Formula & Space group & Case & Method & net magnetization [Bohr magnetons per atom] & experiment \\
\hline
rhombohedral In2Ti2Al3Sb7 & R3m, #160 & - & DFT (PBEsol) & 0.0 & - \\
CrPt3 & I4/mmm & spins up-down-up-down & DFT-LDA & 0.0 & CrPt3 (Cu3Au type, Pm-3m): saturation moment per atom 0.545 μB (0 K, ordered state) \\
monoclinic Mn2RhSe4 & C2/m, #12 & spins up-up-down & vdW-DF-cx & 0.2 & - \\
orthorhombic Co5Si & Cmmm, #65 & spins ferromagnetic & MGGAC & 1.3 & - \\